Computed values

| Formula | Case | Functional | Remark | Result |
|---|---|---|---|---|
| N on Si's site near the interface of SiO2 on Si(001) (model 3) | 0.8 Å into the amorphous SiO2 from interface 1 | TASK | one site in one model; includes a wider rearrangement of the stack; its rebonding leaves an atom further out short of a bond; the same calculation in HSE06 missed its lab check | E(+1/0) − E_V, with E_V of Si 0.14 eV; E(0/-1) − E_V, with E_V of Si 0.73 eV |
| As-substituted Si dangling-bond site (two Si and one O back-bonds) near the Al2O3/Si(001) interface | 0.6 Å into the Si from interface 2, the lower (001) face of Si against Al2O3 | r2SCAN | one site in one model; one charge is only metastable; the same calculation in HSE06 missed its lab check | E(0/-1) − E_V, with E_V of Si -0.38 eV |
| vacant O site near the interface of the HfO2/SiO2 stack on the (001) face of Si | 2.3 Å into the amorphous SiO2 from interface 3, the second interface of SiO2 with HfO2, at a site bonded to 2 Si | r2SCAN | one site in one model; a metastable level in HSE06; includes a wider rearrangement of the stack; not converged with the cell's size; the same calculation in HSE06 missed its lab check | E(+2/+1) − E_V, with E_V of Si 0.51 eV |
| Si on Hf's site near the interface of Hf0.5Zr0.5O2/SiO2 on Si(001) | 0.8 Å into the amorphous SiO2 from interface 2, the first interface of SiO2 with Hf0.5Zr0.5O2, at a site bonded to 5 O | r2SCAN | one site in one model; one charge is only metastable; includes a wider rearrangement of the stack; not converged with the cell's size; the same calculation in HSE06 missed its lab check | E(0/-1) − E_V, with E_V of Si 2.04 eV; E(0/-2) − E_V, with E_V of Si 1.37 eV |
| missing Si atom close to the Si2N2O/Si(001) heterointerface | 0.9 Å into the Si from interface 2, at a site bonded to 1 N + 1 O + 2 Si | HSE06 | one site in one model; the carrier is trapped on other atoms nearby; a broken-symmetry spin state; this method missed its lab check | E(0/-1) − E_V, with E_V of Si 0.79 eV; (0/-1) charge transition level below the CBM of Si 0.34 eV; (0/-1) charge transition level above the VBM of amorphous Si2N2O 2.57 eV; CTL (0/-1) depth below the a-Si2N2O CBM 2.44 eV |
| interstitial O near the HfO2/Si(001) interface | 0.9 Å into the amorphous HfO2 from interface 2, the lower (001) face of Si against HfO2, bonded to 1 Hf + 1 Si at charge 0, bonded to 1 Hf + 1 Si at charge -2 | HISS | one site in one model; a metastable level in HSE06; its rebonding leaves an atom further out short of a bond; the same calculation in HSE06 missed its lab check | E(-1/-2) − E_V, with E_V of Si 0.44 eV |
| missing Si atom close to the Si3N4/Si(001) heterointerface | 5.4 Å into the Si from interface 1, at a site bonded to 4 Si | HSE06 | one site in one model; one charge is only metastable; this method missed its lab check | E(+2/+1) − E_V, with E_V of Si -0.13 eV; (+2/+1) charge transition level below the CBM of Si 1.25 eV; (+2/+1) charge transition level above the VBM of amorphous Si3N4 1.42 eV; CTL (+2/+1) depth below the a-Si3N4 CBM 3.03 eV; E(+1/0) − E_V, with E_V of Si -0.13 eV; (+1/0) charge transition level below the CBM of Si 1.25 eV |
| vacant O site near the interface of the ZrO2/SiO2 stack on the (001) face of Si | 2.8 Å into the amorphous ZrO2 from interface 3, the second interface of SiO2 with ZrO2, at a site bonded to 4 Zr | HISS | one site in one model; a metastable level in HSE06; the glass itself may hold the carrier; the defect moves or rebonds away from this site; a lower structure may be missing; the same calculation in HSE06 missed its lab check | E(+2/+1) − E_V, with E_V of Si 1.33 eV |
| interstitial C near the Si4O5N2/Si(001) interface | 0.7 Å into the Si from interface 2, bonded to 1 H + 3 Si at charge +2, bonded to 3 Si at charge -2 | TASK | one site in one model; one charge is only metastable; includes a wider rearrangement of the stack; its rebonding leaves an atom further out short of a bond; the same calculation in HSE06 missed its lab check | E(0/-1) − E_V, with E_V of Si 1.19 eV |